Computed values

r²SCAN+U run on attakolite (CaMnAl₄SiO₂₀P₃H₅) finished: largest magnetic moment from the spin density integrated over an atomic sphere = 4.22 μB
r²SCAN+U+rVV10 run on C₄H₈CrO₅ (space group No. 15) finished: largest magnetic moment from the spin density integrated over an atomic sphere = 2.86 μB, energy of the lowest competing magnetic order relative to the lowest altermagnetic order = -255 meV per magnetic atom
r²SCAN+U run on TiAmSrO₄ (space group No. 107) finished: largest magnetic moment from the spin density integrated over an atomic sphere = 5.99 μB
r²SCAN+rVV10 run on NpKH₂Cl₈ (space group No. 2) finished: largest magnetic moment from the spin density integrated over an atomic sphere = 2.15 μB
r²SCAN run on Al₂AuIr₂FeTi₂ (space group No. 115) finished: largest magnetic moment from the spin density integrated over an atomic sphere = 2.06 μB
r²SCAN run on CoFeSi₂ (space group No. 8) finished: largest magnetic moment from the spin density integrated over an atomic sphere = 0.59 μB
r²SCAN+U run on MgFe2Cr3O8 (space group Cm) finished: largest magnetic moment from the spin density integrated over an atomic sphere = 3.99 μB
r²SCAN run on TiNbPd6 (space group P4/mmm) finished: largest magnetic moment from the spin density integrated over an atomic sphere = 0.61 μB
r²SCAN run on La2FeB10 (space group Pbam) finished: largest magnetic moment from the spin density integrated over an atomic sphere = 1.20 μB, energy of the lowest competing magnetic order relative to the lowest altermagnetic order = -18 meV per magnetic atom
r²SCAN run on Pt₅Fe₃ (space group No. 65) finished: largest magnetic moment from the spin density integrated over an atomic sphere = 3.48 μB
r²SCAN+U run on PuK₄F₁₀ (space group No. 12) finished: largest magnetic moment from the spin density integrated over an atomic sphere = 2.78 μB
r²SCAN run on VRh₂Si (space group No. 139) finished: largest magnetic moment from the spin density integrated over an atomic sphere = 1.14 μB